DFT results

We ran r²SCAN+rVV10 with HSE06 band edges on a cubic LaRu2 (100) contact on cubic CaO (100) (remark: this method failed a lab check: a barrier's change between two metals on one substrate) and found that its Ec − EF at the interface is 1.88 eV and its EF − Ev at the interface is 3.43 eV.